1T-palladium ditelluride; LDA; lowest optical phonon frequency at Γ (imaginary shown as negative) 85.17 cm-1
Zr2AlN (R-3m); r2SCAN; lowest optical phonon frequency at Γ (imaginary shown as negative) 134.8 cm-1